{"formula": "barium magnesium germanide (Ba3MgGe2)", "sg": "Ibam", "case": "(0 1 0) slab, 15.3-Å-thick slab", "xc": "HSE06", "mean NN distance [angstrom]": 3.091, "slab thickness between the outermost nuclei [angstrom]": 12.99, "minimum nearest-neighbour distance [angstrom]": 2.904}
{"formula": "RuPdZnGa intermetallic", "sg": "F-43m", "case": "(1 1 0) slab, 6.4-Å-thick slab", "xc": "r²SCAN", "mean NN distance [angstrom]": 2.565, "slab thickness between the outermost nuclei [angstrom]": 4.482, "minimum nearest-neighbour distance [angstrom]": 2.520}
{"formula": "Hf6Zr2N", "sg": "Fm-3m", "case": "(111) surface, 5.1 Å film", "xc": "r²SCAN", "mean NN distance [angstrom]": 2.332, "slab thickness between the outermost nuclei [angstrom]": 2.488, "minimum nearest-neighbour distance [angstrom]": 2.158}
{"formula": "ordered PtSe1.4Te0.6", "sg": "Cm", "case": "atomically thin sheet, layer count 1", "xc": "r²SCAN+D3(BJ)", "mean NN distance [angstrom]": 2.542, "vertical height h between the lowest and highest atoms [angstrom]": 3.066, "lattice parameter along the a axis [angstrom]": 3.771, "length of lattice vector b [angstrom]": 32.62}
{"formula": "GaIn2P2As(11-20) surface", "sg": "P-3m1", "case": "9.5-Å-thick slab", "xc": "r²SCAN", "mean NN distance [angstrom]": 2.560, "slab thickness between the outermost nuclei [angstrom]": 8.396, "minimum nearest-neighbour distance [angstrom]": 2.359}
{"formula": "strontium titanium oxide (SrTiO3)", "sg": "P21/m", "case": "(1 0 0) slab, 16.1-Å-thick slab", "xc": "r²SCAN", "mean NN distance [angstrom]": 1.950, "slab thickness between the outermost nuclei [angstrom]": 14.91, "minimum nearest-neighbour distance [angstrom]": 1.720}
{"formula": "CdAlSbS", "sg": "R3m", "case": "(11-20) surface, 10.6 Å film", "xc": "HSE06", "mean NN distance [angstrom]": 2.429, "slab thickness between the outermost nuclei [angstrom]": 9.310, "minimum nearest-neighbour distance [angstrom]": 2.210}
{"formula": "zinc oxide (ZnO)", "sg": "R3m", "case": "(11-20) slab, 4.8-Å-thick slab", "xc": "HSE06", "mean NN distance [angstrom]": 1.894, "slab thickness between the outermost nuclei [angstrom]": 3.218, "minimum nearest-neighbour distance [angstrom]": 1.853}
{"formula": "TaAs2", "sg": "I4/mmm", "case": "(110) surface, 9.6 Å film", "xc": "r²SCAN", "mean NN distance [angstrom]": 2.635, "slab thickness between the outermost nuclei [angstrom]": 7.490, "minimum nearest-neighbour distance [angstrom]": 2.548}
{"formula": "TaMn2B4", "sg": "Immm", "case": "(010) surface, 4.7 Å film", "xc": "PBEsol", "mean NN distance [angstrom]": 1.946, "slab thickness between the outermost nuclei [angstrom]": 3.122, "minimum nearest-neighbour distance [angstrom]": 1.759}
{"formula": "Ba2SrTaO6", "sg": "C2/m", "case": "(010) surface, 9.1 Å film", "xc": "r²SCAN", "mean NN distance [angstrom]": 2.158, "slab thickness between the outermost nuclei [angstrom]": 8.385, "minimum nearest-neighbour distance [angstrom]": 1.893}
{"formula": "titanium tantalum germanide (TiTa2Ge6)", "sg": "C222", "case": "(0 0 1) slab, 20.2-Å-thick slab", "xc": "r²SCAN", "mean NN distance [angstrom]": 2.618, "slab thickness between the outermost nuclei [angstrom]": 18.39, "minimum nearest-neighbour distance [angstrom]": 2.558}